When LiLa<sub>2</sub>Ir<sub>4</sub>Ge<sub>3</sub> in P-4m2, No. 115 is calculated with r2SCAN, the wavelength (dip in reflectance) is 670 nm and the reflectance (dip in reflectance) is 46 %.

We ran r2SCAN shifted to the HSE06 gap on MgAlON in Pca2<sub>1</sub>, No. 29 and found that its refractive index at 589 nm (along a) is 1.85, its refractive index at 589 nm (along b) is 1.84 and its refractive index at 589 nm (along c) is 1.88.